Within r2SCAN meta-GGA, orthorhombic Pd<sub>4</sub>SnSb<sub>3</sub> (Imm2) is found to have a bulk resistivity times mean free path along the axis where the product is largest of 15.0 ×10⁻¹⁶ Ω m².
tetragonal ZrNiCu (I4mm) was studied in r2SCAN meta-GGA, where its hyperbolic bandwidth equals 0.00 eV and its average imaginary part of the interband relative permittivity (800–2500 nm) equals 14.
Rb2NpO2Cl4 (C2/m) was studied in r2SCAN+rVV10 shifted to the HSE06 gap, where its absorption threshold for vertical transitions at α = 1 μm⁻¹ equals 4.45 eV, its calculated blueshift of the absorption onset from the bandgap equals 1.14 eV, its absorption threshold for vertical transitions at α = 10 μm⁻¹ equals 4.54 eV, its direct-transition absorption coefficient α(589 nm) equals 0.00 per μm and its maximum theoretical PV efficiency for a 0.5-micrometer-thick absorber (direct absorption only) equals 0.0 %.
monoclinic Na<sub>2</sub>CrVSe<sub>4</sub> (P2/m) was studied in r2SCAN shifted to the HSE06 gap, where its calculated blueshift of the absorption onset from the bandgap equals 0.01 eV, its absorption threshold for vertical transitions at α = 10 μm⁻¹ equals 1.15 eV, its direct-transition absorption coefficient α(589 nm) equals 7.5 per μm and its maximum theoretical PV efficiency for a 0.5-micrometer-thick absorber (direct absorption only) equals 31.7 %.
Within r2SCAN meta-GGA, hexagonal MgIr<sub>6</sub>P<sub>4</sub> (P-6m2) is found to have a lightness (L*) of 74, a CIELAB a* (+ red, − green) of -5, a b* (CIELAB color) of 1 and a chroma C* of 5.
Within r2SCAN+rVV10, monoclinic C<sub>16</sub>H<sub>22</sub>N<sub>8</sub>O (C2) is found to have a Bader volume averaged over C sites of 9.6 Å^3, a Bader volume averaged over H sites of 5.8 Å^3, a Bader volume averaged over O sites of 20.1 Å^3 and a Bader volume averaged over N sites of 14.1 Å^3.
Within r2SCAN meta-GGA, orthorhombic YGe<sub>2</sub> (Cmcm) is found to have a lightness (L*) of 75, a CIELAB a* (+ red, − green) of 4, a b* (CIELAB color) of 3 and a chroma C* of 5.
LaPtCuIn5 (Imm2) was studied in r2SCAN meta-GGA, where its lightness (L*) equals 84, its CIELAB a* (+ red, − green) equals 0.00, its b* (CIELAB color) equals 2 and its chroma C* equals 2.